Task: estimate the r2SCAN meta-GGA result for ZnCuNiZr in F-43m.
Answer: density ρ 8.12 g/cc, energy relative to competing phases 49 meV atom⁻¹, E_coh 4.22 eV atom⁻¹ and DOS at EF 0.76 per eV per atom

Task: estimate the r2SCAN+rVV10 result for Ba3Bi2O6 in I4/mmm.
Answer: density ρ 7.34 g/cc, energy relative to competing phases 33 meV atom⁻¹ and E_coh 4.87 eV atom⁻¹

Task: estimate the r2SCAN+rVV10 result for In3ZnZr2 in Cmmm.
Answer: density ρ 7.97 g/cc, energy relative to competing phases 5 meV atom⁻¹, E_coh 4.01 eV atom⁻¹ and DOS at EF 0.41 per eV per atom

Task: estimate the r2SCAN meta-GGA result for Ga9Rh2Sc3 in Immm.
Answer: density ρ 7.01 g/cc, energy relative to competing phases 20 meV atom⁻¹, E_coh 4.13 eV atom⁻¹ and DOS at EF 0.32 per eV per atom

Task: estimate the r2SCAN meta-GGA result for NbCuTe2 in P2_1/m.
Answer: density ρ 7.53 g/cc, energy relative to competing phases 24 meV atom⁻¹, E_coh 4.12 eV atom⁻¹ and DOS at EF 0.34 per eV per atom

Task: estimate the r2SCAN meta-GGA result for SnLa3N in Pm-3m.
Answer: density ρ 6.83 g/cc, energy relative to competing phases -39 meV atom⁻¹, E_coh 5.11 eV atom⁻¹ and DOS at EF 0.63 per eV per atom

Q: What does r2SCAN meta-GGA give for Ga2AuTi in P4/mmm?
A: The density ρ is 10.04 g/cc, the energy relative to competing phases is -3 meV atom⁻¹, the E_coh is 3.86 eV atom⁻¹ and the DOS at EF is 0.46 per eV per atom.

Task: estimate the r2SCAN meta-GGA result for InAu4Sc in F-43m.
Answer: density ρ 13.48 g/cc, energy relative to competing phases 234 meV atom⁻¹, E_coh 3.67 eV atom⁻¹ and DOS at EF 0.14 per eV per atom

Task: estimate the r2SCAN+rVV10 result for Hg2CdO6S in P-1.
Answer: density ρ 7.40 g/cc, energy relative to competing phases -22 meV atom⁻¹ and E_coh 3.45 eV atom⁻¹

Task: estimate the r2SCAN meta-GGA result for IrScSb in Pnma.
Answer: density ρ 10.24 g/cc, energy relative to competing phases 87 meV atom⁻¹, E_coh 5.45 eV atom⁻¹ and DOS at EF 0.42 per eV per atom

Task: estimate the r2SCAN meta-GGA result for Hg4Na3Rb in Pmma.
Answer: density ρ 6.64 g/cc, energy relative to competing phases 22 meV atom⁻¹, E_coh 0.97 eV atom⁻¹ and DOS at EF 0.35 per eV per atom

Q: What does r2SCAN meta-GGA give for MnPd2As in Fm-3m?
A: The density ρ is 9.30 g/cc, the energy relative to competing phases is 105 meV atom⁻¹, the E_coh is 3.93 eV atom⁻¹ and the DOS at EF is 0.39 per eV per atom.

Task: estimate the r2SCAN meta-GGA result for zirconium carbosulfide MAX phase.
Answer: density ρ 6.06 g/cc, energy relative to competing phases -55 meV atom⁻¹, E_coh 7.04 eV atom⁻¹ and DOS at EF 0.17 per eV per atom
Experimentally, Zr2CS (P63/mmc) has a density of 6.2 g/cm³.

Task: estimate the r2SCAN+rVV10 result for AuY4Te3 in R-3m.
Answer: density ρ 6.87 g/cc, energy relative to competing phases 58 meV atom⁻¹, E_coh 4.98 eV atom⁻¹ and DOS at EF 0.54 per eV per atom

Task: estimate the r2SCAN meta-GGA result for tetragonal BTO in P4mm.
Answer: density ρ 5.97 g/cc, energy relative to competing phases -39 meV atom⁻¹ and E_coh 6.46 eV atom⁻¹
Experimentally, BaTiO3 (P4mm) has a density of 6 g/cm³ (300 K).

Task: estimate the rev-vdW-DF2 result for Zr3LiTe6 in P-31m.
Answer: density ρ 6.18 g/cc, energy relative to competing phases -1 meV atom⁻¹ and DOS at EF 0.39 per eV per atom